First-principles data

harmonic transition-state theory on optB88-vdW//rev-vdW-DF2 predicts that the reaction MoO2(acac)2* + O* → MoO2(CH3C(O)CHC(CH2)O)(acac)* + OH* on Mo(111) (acac: acetylacetonate) (remark: the same calculation in rev-vdW-DF2 missed its lab check on barriers) has a log10 of the forward reaction rate per site in s⁻¹ at unit coverages and 200 °C of 5.8, a log10 of the forward reaction rate per site in s⁻¹ at unit coverages and 300 °C of 7.0, a log10 of the forward reaction rate per site in s⁻¹ at unit coverages and 400 °C of 7.9 and a 300 °C reverse rate constant per site at unit coverages, log10(k/s⁻¹) of 1.6. harmonic transition-state theory on optB88-vdW//rev-vdW-DF2 gives the reaction CH2C(C)C(CH2)O* → CH2CO* + CH2CC* on Ru(10-11) (remark: the same calculation in rev-vdW-DF2 missed its lab check on barriers) a log10 of the forward rate constant in s⁻¹ at 200 °C of 6.7, a log10 of the forward rate constant in s⁻¹ at 300 °C of 8.0, a log10 of the forward rate constant in s⁻¹ at 400 °C of 8.8 and a 300 °C reverse rate constant per site at unit coverages, log10(k/s⁻¹) of 5.3.